First-principles data

At the scalar-relativistic CCSD(T) level, a neutral Ti atom interacting with a neutral Tc atom in vacuum (lowest state found, impact parameter b = 0, vs. Ecm) (remark: not checked against measurements; less sure, as one determinant describes the pair poorly) shows a distance of closest approach (at 1 eV) of 1.504 Å, a distance of closest approach (at 3 eV) of 1.458 Å, a distance of closest approach (at 10 eV) of 1.356 Å and a distance of closest approach (at 300 eV) of 0.798 Å. According to r2SCAN meta-GGA, a Zn atom (bonded to 4 O; 2.89 Å from the defect) at interstitial H (charge -1; as a hydroxyl; nearest metals Ga at 2.4 Å, In at 2.6 Å, Zn at 2.9 Å, Ga at 3.1 Å and Ga at 3.3 Å) in amorphous In-Ga-Zn-O (In:Ga:Zn = 1:1:2) (remark: such values missed their lab check; a learned potential made the glass; metals trap two of the electrons, and in HSE06 such forms are almost never as stable as charge +1; includes a lasting rearrangement of the glass) has a quadrupole coupling C_Q of ⁶⁷Zn of 16.6 MHz and a field-gradient asymmetry η of 0.49. At the r2SCAN meta-GGA level, WC in P-6m2 (WC-type structure, in tension along [2-1-10], other stresses relaxed) shows a lowest phonon frequency (over a small supercell's wavevectors without the translations, negative if imaginary, at 20% tensile strain) of 3.40 THz. According to LAK on r²SCAN geometries, an O atom (neighbours Ga at 1.86 Å (which has 5 O), Zn at 1.95 Å (4 O), In at 2.08 Å (5 O); 3.62 Å from the defect) at an O vacancy holding one H (charge -1; as H on metal; the missing O was bonded to 1 In, 2 Ga and 1 Zn; nearest metals Zn at 1.8 Å, In at 2.2 Å, Ga at 2.4 Å, Ga at 3.1 Å and Zn at 3.4 Å) in amorphous In-Ga-Zn-O (In:Ga:Zn = 1:2:1) (remark: such values missed their lab check; a learned potential made the glass; it may ionize in a larger cell; metals trap two of the electrons, and in HSE06 such forms are almost never as stable as charge +1) has a quadrupole coupling C_Q of ¹⁷O of 3.86 MHz and a field-gradient asymmetry η of 0.24. According to r²SCAN-D4//PBE0-D3(BJ), the gas-phase reaction WF6(SMe2) → WF6 + Me2S (remark: this method missed its lab check) has a bond dissociation enthalpy at 298 K of 22.2 kJ/mol. According to harmonic transition-state theory on RPBE//rev-vdW-DF2, the reaction Al(CH3)2Cl* → Al(CH3)2* + Cl* on Mo(321) (remark: it probably has a faster way to split; no saddle, as the path falls straight to the products) has a log10 of the backward rate constant in s⁻¹ (300 °C, per site at unit coverages) of 3.4 and a log10 of the reaction probability per collision from the gas (300 °C) of 0.0. At the r²SCAN-D4/SMD//B3LYP-D4 level, the aqueous cleavage of the Si-N bond of Si(NHSiH3)2F-NHSiH3 (a cluster model of silicon nitride) by water (helped by F⁻) (3 further explicit waters, etchant at 1 mol/L, associative path) (remark: this method missed its lab check; in ωB97M-V/SMD it lies below a neighboring minimum, so is no barrier from that side) shows a Gibbs energy of the third transition state relative to the separated reactants (Si-N breaks, 25 °C) of 10.1 kJ/mol. According to ωB97X-D3(BJ), the BH(CH3)2···BH2CH3 product complex formed by gas-phase ligand exchange between B(CH3)3 and BH3 (spin singlet) has an entropy at 298 K and 1 bar relative to the separated reactants of -158.1 J/(mol K), a B-B distance (additional bond between the two reactants) of 1.80 Å, a B-B Mayer bond order (additional bond between the two reactants) of 0.33, a B-H distance (additional bond between the two reactants) of 1.34 Å, a B-H Mayer bond order (additional bond between the two reactants) of 0.45 and a total Hirshfeld charge on the first reactant's atoms of -0.06 e. According to ωB97X-D3(BJ), the activated complex in the gas-phase protolytic reaction between SiCl(CH3)3 and N2H4 that yields SiCl(CH3)2(NHNH2) and CH4 (singlet PES) has a Si-C distance (breaking bond) of 2.19 Å, a Si-C Mayer bond order (breaking bond) of 0.62, a H-N distance (breaking bond) of 1.38 Å, a H-N Mayer bond order (breaking bond) of 0.29, a Si-N distance (forming bond) of 1.92 Å and a Si-N Mayer bond order (forming bond) of 0.73. According to ωB97M-V//ωB97X-D3(BJ), gaseous Rh(CH3)Cl2 has an energy of the singlet relative to the triplet of 8.5 kJ/mol. At the DFT (PBEsol) level, a single layer of NbOI2-type NbOCl2 (in a form that is antipolar, with alternate rows of cells reversed, on the polar form's lattice) (remark: not checked against measurements) shows an energy relative to the polar form of 1.30 meV per 8-atom cell. At the transition-state theory on rev-vdW-DF2//r²SCAN+rVV10 level, the reaction [C2H3O2]* + Ru(EtCp)(dmpd) → dmpd* + [C2H3O2]Ru(EtCp) (Ru(EtCp)(dmpd) = (2,4-dimethylpentadienyl)(ethylcyclopentadienyl)ruthenium) at a full inhibitor layer of acetic acid (bound by AcOH + NH2* → C2H3O2* + NH3; 4.3 per nm²) on amorphous Si3N4 with 4.3×10¹⁴ cm⁻² NH2 and 4.3×10¹⁴ cm⁻² NH (in-plane cell area 1.16 nm², pressure of the gas 10 Pa) (remark: not checked against measurements; from a constrained structure, not a true saddle; its edge-sharing tetrahedra may be unusually reactive; one patch of a glass that a learned potential made; the slab has a lower form; with estimated vibrations) shows a log10 of the rate constant of the reaction from the adsorbed state in s⁻¹ (250 °C) of -40.4. At the B2GP-PLYP-D3(BJ)//ωB97X-D3(BJ) level, the gas-phase dissociation TeH(iPr) → Te(iPr) + H (remark: not checked against measurements; a structure keeps a stray imaginary mode) shows a bond dissociation energy at 0 K of 2.62 eV. At the r²SCAN on PBEsol geometries level, interstitial S at the basal ⟨a⟩ edge dislocation in ruthenium (Ru) in P63/mmc (1/3⟨11-20⟩(0001) slip system, line direction ξ = ⟨1-100⟩, 1 defect per 9.3 Å of line length) (remark: this method missed its lab check in other metals) shows a binding energy to the dislocation (positive if they attract) of 5.21 eV. At the r²SCAN+rVV10 level, Sc-substituted wurtzite AlN (41.7% cation-site substitution) ((0001) thin film under +3% biaxial strain, one quasirandom Al28Sc20N48 supercell, monodomain state) (remark: not checked against measurements) shows a piezoelectric constant e31 of -0.87 C/m², a piezoelectric constant e15 of -0.05 C/m² and a piezoelectric constant e31,f of a clamped film of -6.69 C/m². At the HSE06 hybrid DFT level, the H_P defect in zinc-blende indium phosphide (μi = μi(pure element) for every species) (remark: not checked against measurements) shows a formation energy with Fermi level in mid gap of 2.83 eV, a most stable charge with Fermi level in mid gap of 0.00 e, a formation energy with Fermi level at valence band top (charge +2) of 1.43 eV and a formation energy with Fermi level at valence band top (charge 0) of 2.83 eV.